DFT results

Compound & Case & Theory & Remark & Surface stress component parallel to the 5.08 Å lattice vector (positive = tensile) [N/m] & Surface stress ⊥ 5.08 Å cell edge (+ tensile, − compressive) [N/m] & Absolute in-plane shear surface stress parallel to the 5.08 Å cell edge [N/m] \\
\hline
substrate-free ZrO₂ film 6 cation layers thick, cut parallel to the (100) plane of the antipolar Pbca crystal & 1 adsorbed HCl per face per 27 Å² surface unit cell, indices based on a 10.1 × 5.3 × 5.1 Å unit cell & r2SCAN+rVV10 & not checked against measurements & -1.83 & -0.71 & 1.60 \\